First-principles data

PBE gives TmAg2B2C (I4/mmm) a crystal density of 8.249 g/cm3, an average nearest-neighbor distance of 1.970 Å, a lattice parameter a of 3.810 Å, a unit-cell parameter c of 11.60 Å and a ⟨dNN⟩ (Ag site, 4-fold coordination) of 2.400 Å.
PBEsol gives Li6CS (P-6m2) (+3% biaxial strain in the (0001) plane) a crystal density of 1.374 g/cm3, a shortest center-to-vertex distance in the C coordination polyhedron of 2.061 Å and an εzz (z normal to the (0001) plane) of -0.279 %.